DFT (r2SCAN) gives ScMg3Ag4 [P4/mmm, No. 123] a dNN(Mg–Ag) of 2.88 Å and a dNN(Sc–Ag) of 2.90 Å.

hybrid DFT (HSE06) gives CsK2OCl [P4/mmm, No. 123] a theoretical minimum direct band gap of 1.74 eV and a theoretical electronic band gap Eg with SOC included of 1.74 eV.

DFT (r2SCAN) predicts that La3Mg4Pt4 [Immm, No. 71] has an optical reflectivity R at 450 nm of 45 %, an optical reflectivity R at 550 nm of 51 %, an optical reflectivity R at 633 nm of 60 % and an optical reflectivity R at 650 nm of 61 %.

r2SCAN shifted to the HSE06 gap gives LaAg2BiS4 [P2/m, No. 10] a refractive index extrapolated to infinite wavelength of 3.10, a high-frequency dielectric constant ε∞ of 9.59, a 589 nm refractive index of 3.63, a double refraction at long wavelengths of 0.232, an optical birefringence at 589 nm of 0.351 and an E_onset (direct absorption, α = 1/μm) of 2.18 eV.

r2SCAN+rVV10 gives LiTl3Th2Te6 [C2/m, No. 12] a dNN(Th–Te) of 3.12 Å, a dNN(Li–Te) of 3.13 Å and a dNN(Tl–Te) of 3.42 Å.

DFT (r2SCAN) predicts that La2Ir2Al [Immm, No. 71] has a DOS at EF of 0.61 per eV per atom.

DFT (r2SCAN) predicts that ZrCu5Al7 [Imm2, No. 44] has a ΔEf of -0.35 eV/atom.

r2SCAN+rVV10 predicts that BaPbSe2 [Pmm2, No. 25] has a VBM-referenced center of mass of the occupied Se 4p partial DOS of -1.39 eV.

r2SCAN+rVV10 gives LaTeS [P4/nmm, No. 129] an imaginary part of the dielectric constant due to interband transitions at 3 eV of 3.4 and an imaginary part of the dielectric constant due to interband transitions at 5 eV of 10.

DFT (r2SCAN) predicts that Y3RuB7 [Cmcm, No. 63] has an elastic tensor component C11 of 372 GPa, an elastic tensor component C12 of 88.6 GPa, an elastic tensor component C13 of 80.7 GPa, an elastic tensor component C22 of 337 GPa, an elastic tensor component C23 of 80.7 GPa and an elastic tensor component C33 of 386 GPa.

r2SCAN+U+rVV10 shifted to the HSE06 gap predicts that Fe2I5Br [P1, No. 1] has a theoretical absorption onset energy minus bandgap of 0.21 eV, an E_onset (direct absorption, α = 10/μm) of 2.24 eV, an absorption coefficient at 589 nm from direct transitions of 0.93 per μm and a limiting efficiency of a 0.5-micrometre-thick solar cell based on the direct absorption spectrum of 18.4 %.

r2SCAN+U shifted to the HSE06 gap predicts that MgVO2 [Fd-3m, No. 227] has an E_onset (direct absorption, α = 10/μm) of 4.23 eV, an absorption coefficient at 589 nm from direct transitions of 0.00 per μm and a limiting efficiency of a 0.5-micrometre-thick solar cell based on the direct absorption spectrum of 0.2 %.

r2SCAN+U gives Mg(VO)2(PO4)2 [C2] a magnitude of CQ(V) of 14.2 MHz, a highest V NQR frequency of 3.04 MHz, an EFG Vzz (P) of 1.57 ×10²¹ V/m² and a P-site field-gradient asymmetry parameter of 0.79.

r2SCAN+rVV10 gives C20H14N4 [P-1, No. 2] a dNN(C–H) of 1.08 Å, a dNN(C–N) of 1.31 Å and a first-neighbor distance r(C–C) of 1.37 Å.

DFT (r2SCAN) gives CsGaH2 [Pnma] a splitting of the top two valence bands of 0.09 eV.

r2SCAN+SOC gives Cs2KAsBr6 [Fm-3m, No. 225] a SOC-corrected r2SCAN band gap of 3.11 eV.

DFT (r2SCAN) predicts that ZrCo2SiC [Cmcm, No. 63] has a per-atom electron population of the occupied C(2p) states of 3.3 and a centroid of the occupied C 2p PDOS (EF = 0) of -4.59 eV.

DFT (r2SCAN) gives MgPd2Al5 [Immm, No. 71] a rigidity modulus of 20.1 GPa, a Young's modulus (Y) of 56.2 GPa, a lateral contraction ratio ν of 0.40, a volumetric mass density of 4.52 g/cm3, a bulk modulus −V(∂P/∂V) of 85.7 GPa and a universal anisotropy index A^U of 39.

r2SCAN+U gives K2FeF6 [C2/m] a ΔE to next VB (same spin) of 1.13 eV and an absolute energy difference between the majority- and minority-spin VBMs of 1.03 eV.

DFT (r2SCAN) predicts that Sr2LaNbN4 [Pmn2_1, No. 31] has a ΔEf of -1.33 eV/atom.

DFT (r2SCAN) predicts that ScWRh6 [P4/mmm, No. 123] has an EFG Vzz (Sc) of 0.07 ×10²¹ V/m², a Sc-site field-gradient asymmetry parameter of 0.00, a magnitude of CQ(Sc) of 0.357 MHz, a highest Sc NQR frequency of 0.077 MHz, an EFG Vzz (W) of 0.73 ×10²¹ V/m² and a W-site field-gradient asymmetry parameter of 0.00.

r2SCAN+U predicts that RbBa2Mn2F11 [I4/mmm, No. 139] has a formation energy relative to the convex hull of 17 meV/atom and a volumetric mass density of 4.18 g/cm3.

DFT (r2SCAN) gives Rb2PdF6 [P63mc] a theoretical Eg of 2.87 eV.

DFT (r2SCAN) predicts that Ti2NiSb [P21/m] has a real part of the dielectric constant at a wavelength of 633 nm of 4.9 and an ε″(633 nm) of 21.